First-principles data

[DFT (PBEsol)] tetragonal KAg₂AsO₄ [I-42m, No. 121], (100) surface, film 14.7 angstroms in thickness: surface energy = 0.28 J/m2
[DFT (PBEsol)] α-cristobalite SiO2 [P43212], (001) surface, 5.3 Å film: mean distance to the nearest neighbour = 1.582 Å, distance between the film's outermost nuclei = 4.129 Å, shortest distance between two atoms = 1.531 Å
[DFT (PBEsol)] K2NiF4-type Sr₂VO₄, (001) surface, film 18.8 angstroms in thickness: work function = 1.86 eV
[DFT (r2SCAN)] tetragonal PtCuTe₂ [P4/mmm, No. 123]: lattice constant a = 3.905 Å, lattice constant c = 5.507 Å, density = 10.16 g/cm³, mean distance to the nearest neighbour = 2.753 Å, mean distance from Te to its 6 nearest neighbours = 2.758 Å